Calculated properties

formula  space group  system  expt.  method  remark  calculated band gap [eV]
ordered In₀.₅Ga₀.₅Bi  Fdd2  -  -  HSE06  -  0.00
magnesium indium nitride (Mg₃InN₃)  P6₃/mmc  -  -  HSE06  -  0.83
Bi₂Sb₂Se₃Te₃  Imm2  -  -  PBEsol  -  0.00
ordered NiSe₁.₅S₀.₅  C2/m  +1.5% biaxial strain parallel to (010)  -  r2SCAN+D3(BJ)  -  0.00
calcium vanadium oxide (Ca₃V₂O₇)  I4/mmm  -  -  PBEsol+DMFT  -  0.00
hcp cobalt  P6₃/mmc  -0.8% [11̄00] uniaxial strain  unstrained Co (P63/mmc): band gap 0 eV (a metal, no gap)  TM  -  0.00
W-Ag-Zn compound WAg₅Zn₄  P4/mmm  -  -  HSE06  -  0.00
SnCd₂STe₂  C2/m  -  -  HSE06  -  0.00
C12H4I4O2S4  P-1  at 3 GPa  -  rVV10  -  0.00
Cs3MoO3H3  R3  on the lattice of Cs3MoO3F3  -  HSE06  -  3.98
magnesium gallium telluride (MgGa₂Te₄)  I422  external pressure of 4 GPa  -  HSE06  doubtful  0.20
zinc metagermanate ilmenite  -  +4.5% [11̄00]/[0001] shear strain  -  SCAN  -  3.05
rubidium potassium gold antimonide (Rb₃K₂AuSb₂)  R3̄m  -  -  DD-RSH-CAM+SOC  -  1.58
Mg-Sc-Ni compound Mg₂ScNi₉  R3̄m  +2% biaxial strain parallel to (0001)  -  r2SCAN  -  0.00
C₂HCl₅  Pnma  -  -  LDA  -  4.69
L12 HfIr₃  -  -  -  HISS  -  0.00
Mg2Ni3Si  R-3m  -  -  LDA  -  0.00
V₂CS  P6₃/mmc  -  -  PBEsol  -  0.00
PbNbO3  Pm-3m  -  -  PBEsol  -  0.00
Ni2C  P42/mnm  on the lattice of Ni2N  -  OFR2  -  0.00
tungsten molybdenum oxide (W₂MoO₆)  P3̄1m  -  -  HSE03  -  0.00
Mo₃Se₄Te₂  P3m1  -  -  GW (G0W0@r2SCAN)  -  1.15
rhodium tin telluride (RhSnTe)  P2₁/c  +1.5% biaxial strain parallel to (010)  -  r2SCANh  -  0.68
LaFeCN  P4/nmm  at 5 GPa  -  PBEsol  -  0.00
cadmium mercury zinc sulfide (Cd₂Hg₃ZnS₆)  Cm  external pressure of 8 GPa  -  GLLB-SC  -  1.44
Si2H2Cl4  P21/c  at 6 GPa  -  GLLB-SC  -  6.65
MoReTe4  Pmmn  -  -  LDA  -  0.00
C₂MgN₂Se₂  P2₁/c  external pressure of 1.5 GPa  -  PBEsol+D3  -  2.92
Ge₂CdO₂I₂  C2/m  -  -  HSE06  -  2.68
Ca2CdPBi  Cmc21  -0.75% uniaxial strain along [100]  -  HSE06  -  0.78
magnesium cadmium zinc sulfide (Mg₄CdZnS₆)  P2/m  -  -  HSE06  -  2.47
Mg₃Zn₂CdS₃Se₃  Cm  -  -  HSE06  -  2.81